First-principles data

tetragonal PdAg₄Zn₅ (No. 123), (101) surface, 9.1 Å film by r²SCAN -> mean density of states in a window of roughly ±0.2 eV centred on E_F 0.303 states/eV per atom
orthorhombic Ti₄Fe₂As₃ (No. 38) by r2SCAN+rVV10 -> mean density of states in a window of roughly ±0.2 eV centred on E_F 0.587 states/eV per atom, spin polarization around the Fermi energy -31.33 %, largest atomic spin magnetic moment 2.241 μ_B
hexagonal MgScAu₂Si₂ (No. 187), (112̄0) surface, 4.2 Å film by optB88-vdW -> mean density of states in a window of roughly ±0.2 eV centred on E_F 0.656 states/eV per atom
hexagonal HfPo (No. 194), (101̄0) surface, 12.8 Å film by r2SCAN+SOC -> mean density of states in a window of roughly ±0.2 eV centred on E_F 0.265 states/eV per atom
Fe5Co2Pt2Ni (P4mm), (110) surface, 5.7 Å film by GGA-PBEsol (remark: doubtful) -> mean density of states in a window of roughly ±0.2 eV centred on E_F 0.862 states/eV per atom, spin polarization around the Fermi energy -57.10 %
orthorhombic BaCo₂Ga₅ (No. 71) by r²SCAN -> mean density of states in a window of roughly ±0.2 eV centred on E_F 0.515 states/eV per atom
monoclinic Pt₃TeS₂Se₃ (No. 8) by r2SCAN+D3(BJ) -> mean density of states in a window of roughly ±0.2 eV centred on E_F 0.103 states/eV per atom
Ba2Cd (I4/mmm), (110) surface, 8.9 Å film by HSE -> mean density of states in a window of roughly ±0.2 eV centred on E_F 0.965 states/eV per atom